{"formula": "Cr₃W", "case": "(110) thin film, about 8 Å thick, with Mo for the outermost Cr", "xc": "GGA-PBEsol", "WF [eV]": 5.0}
{"formula": "Cs2BaI4", "sg": "C2/m", "case": "(010) surface, 7.6 Å film", "xc": "HISS", "electron affinity [eV]": 1.9}
{"formula": "orthorhombic AlGa₂Sb₃(100)", "sg": "Cmc2₁, No. 36", "case": "19.4 Å film", "xc": "GGA-PBEsol", "ionization potential (IP) [eV]": 4.6}
{"formula": "Ti₅O₂", "case": "(001) thin film, about 8 Å thick", "xc": "rev-vdW-DF2", "density of states N(E) averaged over approximately E_F ± 0.2 eV [states/eV per atom]": 0.869}
{"formula": "InSn3", "sg": "P63/mmc", "xc": "GGA-PBEsol", "lattice parameter along the a axis [Å]": 6.660, "cell parameter along the c axis [Å]": 5.433, "mass per unit volume [g cm⁻³]": 7.495, "⟨d_NN⟩ [Å]": 3.322, "minimum nearest-neighbour distance [Å]": 3.319}
{"formula": "Ba4LiAg3Cu4As8", "sg": "I-42m", "xc": "MS0", "calculated E_g [eV]": 0.0}
{"formula": "YSeF", "sg": "P63/mmc", "case": "(11-20) surface, 3.9 Å film", "xc": "r²SCAN", "ionization potential (IP) [eV]": 6.8}
{"formula": "hexagonal AlMoTiC", "sg": "P6₃mc, No. 186", "case": "Va_Mo (q = 0), 32-atom cell", "xc": "optB88-vdW", "density of states N(E) averaged over approximately E_F ± 0.4 eV [states/eV per atom]": 0.462}